Calculated properties

According to DFT-HSE06, ZnInGaSe$_3$Te in P1 (+2.4% uniaxial strain along [100], other dimensions held) has a calculated E$_g$^dir of 1.906 eV, a m$_h$* (harmonic average over directions) of 0.360 m₀, an energy relative to the unstrained structure of 2.037 meV atom⁻¹ and a longitudinal stress in uniaxial tension (+) or compression (−) of 1.179 GPa.

According to DFT-HSE06, CdAlNO in Pmc2$_1$ has a calculated bandgap of 1.95 eV.

According to DFT-PBEsol, ordered HgAs$_{0.75}$P$_{1.25}$ in P1 (remark: doubtful) has a m$_h$* (harmonic average over directions) of 0.487 m₀.

According to GW (G0W0@HSE06), andalusite (Al$_2$SiO$_5$) (at 8 GPa) has a calculated E$_g$^dir of 8.404 eV and a median of the optical transition energies of 17.17 eV. When Al2SiO5 (andalusite, Pnnm) at ambient pressure is measured, the band gap is 9.2 eV (300 K, normal-incidence specular reflectance).

According to DFT-r2SCAN, ordered Sb$_3$Te$_{0.5}$Se$_{1.5}$ in Pm (+3.6% biaxial strain in the (100) plane, other dimensions held) has a calculated bandgap of 0.00 eV.

At the AM05 level, ordered SrSn$_{0.75}$Si$_{0.25}$ in Pmm2 shows a calculated bandgap of 0.00 eV.

At the DFT-PBEsol level, K2Li2HfS4 in C2/m (+1.12% shear strain between [010] and [001]) (remark: doubtful) shows an average electron effective mass of 0.48 m₀.

At the DFT-PBEsol level, Ni$_7$Pd$_2$ in P$\bar{6}$2m shows a ΔE$_f$ of 0.13 eV atom⁻¹.

According to DFT-HSE06, Nb$_5$WCo$_4$ in P4/mmm (-0.75% uniaxial strain along [001]) has an atomic volume of 14.4 A^3/atom.

According to DFT-r2SCAN, PbGe$_4$Se$_3$Te$_2$ in I4mm has a ΔE$_f$ of -0.17 eV atom⁻¹.

At the DFT-r2SCAN level, VFe$_2$C in Pna2$_1$ (-2.25% uniaxial strain along [100]) (remark: doubtful) shows a total magnetic moment per atom of 0.83 μB per atom.

At the TASK level, Mg$_4$CdZnS$_6$ in P2/m (at 8 GPa) shows a calculated bandgap of 3.03 eV.

At the PET-OMat-S (machine-learned potential) level, In$_3$PAs$_2$ in Cm shows an atomic volume of 28.6 A^3/atom.

At the DFT-r2SCAN level, CoAu$_2$In$_2$ in P3m1 shows a total magnetic moment per atom of 0.30 μB per atom.

According to r2SCAN0+SOC, C$_6$Br$_4$O$_6$Ru$_2$ in C2/m (+1.2% shear strain between [100] and [010]) has a calculated bandgap of 4.46 eV.

At the rVV10 level, C$_2$CuN$_2$Se$_2$ in C2/m shows an atomic volume of 18.1 A^3/atom.